DFT results

According to DD-PBE0 on HSE06 geometries, Sn-site Co (Co_Sn) in rutile SnO₂ in P4₂/mnm (charge 0, spin 1/2, about D2h symmetry, nucleus: Sn with 6 O at 2.06 to 2.09 Å, 3.68 Å from the atom with the most spin, mean of 4 alike) (remark: the isotropic part lacks core polarization) has an isotropic component of the tin-119 hyperfine tensor of -44.8 MHz and a ¹¹⁹Sn dipolar hyperfine coupling T (A∥ = a_iso + 2T) of -0.28 MHz.